DFT results

Ru₃Mn₃AsP₂ [P6̄, #174]; DFT (PBEsol); calculated density: 8.409 g/cm^3; average nearest-neighbor distance: 2.415 angstrom; cell parameter a: 6.315 angstrom; cell parameter along the c axis: 3.459 angstrom; mean Ru-site bond distance (CN = 4): 2.377 angstrom